Within r2SCAN+rVV10, the reaction Si-O + HBr → Si-Br + H-O of one molecule with one Si-O bond in amorphous Si4O5N2 (at one 1.64 Å bond picked for a low transition state and for a low product, with the attacked Si bonded to 3 O and 1 N, and the leaving O to 2 Si at an angle of 94° to the bond, at the transition state) (remark: a learned potential made the glass) is found to have an internuclear distance r between the attacked silicon and the leaving oxygen of 1.74 angstrom, a distance from the molecule-derived Br to the attacked Si site of 2.96 angstrom, a distance between the attacking molecule's bromine and the transferring hydrogen of 2.08 angstrom and a distance d(O–H) between the leaving and transferred atoms of 1.02 angstrom.
Within r2SCAN+rVV10, the reaction Si-O + HBr → Si-Br + H-O of one molecule with one Si-O bond in La2Si2O7 glass (at one typical 1.66 Å bond of the attacked SiO4 unit, leaving O shared by 2 Si with a bond angle of 118°, transition-state values) (remark: a learned potential made the glass; other bonds change too; the highest of 3 saddles; a higher saddle may lie on the way) is found to have an internuclear distance r between the attacked silicon and the leaving oxygen of 1.66 angstrom, a distance from the molecule-derived Br to the attacked Si site of 3.11 angstrom, a distance between the attacking molecule's bromine and the transferring hydrogen of 1.49 angstrom and a distance d(O–H) between the leaving and transferred atoms of 1.61 angstrom.
The reaction Si-O + NH3 → Si-NH2 + H-O of one molecule with one Si-O bond in Y2Si2O7 glass (at one 1.61 Å bond picked for a low transition state, with the attacked Si bonded to 4 O, and the leaving O to 1 Si and 2 Y at angles of 88° and 141° to the bond, with the molecule beside it, before it reacts) was studied in r2SCAN+rVV10 (remark: a learned potential made the glass; other bonds change too), where its internuclear distance r between the attacked silicon and the leaving oxygen equals 1.61 angstrom, its distance from the molecule-derived N to the attacked Si site equals 3.23 angstrom, its distance between the attacking molecule's nitrogen and the transferring hydrogen equals 1.03 angstrom and its distance d(O–H) between the leaving and transferred atoms equals 2.35 angstrom.
The reaction Si-O + HBr → Si-Br + H-O of one molecule with one Si-O bond in SiO2 (amorphous, ordinary density, from bond switching) (in the final state of the reaction at Si in 4-fold O coordination, cleaving a typical 1.6 Å bond to O that linked 2 Si at an angle of 155°) was studied in r2SCAN+rVV10 (remark: the glass is a bond-switching model; the attacked bond doesn't fully break), where its internuclear distance r between the attacked silicon and the leaving oxygen equals 1.79 angstrom, its distance from the molecule-derived Br to the attacked Si site equals 2.44 angstrom, its distance between the attacking molecule's bromine and the transferring hydrogen equals 3.82 angstrom and its distance d(O–H) between the leaving and transferred atoms equals 0.98 angstrom.
The reaction Si-O + HCl → Si-Cl + H-O of one molecule with one Si-O bond in MgSiO3 glass (product, representative 1.73 Å bond, attacked Si with 4 O neighbours, leaving O with 2 Si + 1 Mg neighbours at 120° and 132° to the bond) was studied in r2SCAN+rVV10 (remark: a learned potential made the glass; other bonds change too; the molecule falls apart with no barrier), where its internuclear distance r between the attacked silicon and the leaving oxygen equals 3.14 angstrom, its distance from the molecule-derived Cl to the attacked Si site equals 2.14 angstrom, its distance between the attacking molecule's chlorine and the transferring hydrogen equals 1.93 angstrom and its distance d(O–H) between the leaving and transferred atoms equals 0.97 angstrom.
Within r2SCAN+rVV10, the reaction Si-O + HF → Si-F + H-O of one molecule with one Si-O bond in amorphous CaMgSi2O6 (at one 1.62 Å bond picked for a low transition state, with the attacked Si bonded to 4 O, and the leaving O to 1 Si and 2 Mg at angles of 110° and 120° to the bond, in the product) (remark: a learned potential made the glass; other bonds change too; the attacked bond doesn't fully break) is found to have an internuclear distance r between the attacked silicon and the leaving oxygen of 1.72 angstrom, a distance from the molecule-derived F to the attacked Si site of 1.83 angstrom, a distance between the attacking molecule's fluorine and the transferring hydrogen of 2.06 angstrom and a distance d(O–H) between the leaving and transferred atoms of 0.98 angstrom.
The reaction Si-O + HCl → Si-Cl + H-O of one molecule with one Si-O bond in borosilicate glass (Si30B8O72 model, Si:B = 15:4) (precursor state, intact molecule beside a representative 1.62 Å bond in a 130° Si–O–Si bridge, target Si bound to 4 O, departing O to 2 Si) was studied in r2SCAN+rVV10 (remark: the glass is a bond-switching model), where its internuclear distance r between the attacked silicon and the leaving oxygen equals 1.63 angstrom, its distance from the molecule-derived Cl to the attacked Si site equals 3.19 angstrom, its distance between the attacking molecule's chlorine and the transferring hydrogen equals 1.28 angstrom and its distance d(O–H) between the leaving and transferred atoms equals 2.83 angstrom.
Within r2SCAN+rVV10, the reaction Si-O + HBr → Si-Br + H-O of one molecule with one Si-O bond in borophosphosilicate glass with three B and two P to 14 Si (modelled as Si28B6P4O75) (at one 1.62 Å bond picked for a low transition state, with the attacked Si bonded to 4 O, and the leaving O to 2 Si at an angle of 137° to the bond, in the product) (remark: the glass is a bond-switching model) is found to have an internuclear distance r between the attacked silicon and the leaving oxygen of 3.14 angstrom, a distance from the molecule-derived Br to the attacked Si site of 2.24 angstrom, a distance between the attacking molecule's bromine and the transferring hydrogen of 2.32 angstrom and a distance d(O–H) between the leaving and transferred atoms of 0.97 angstrom.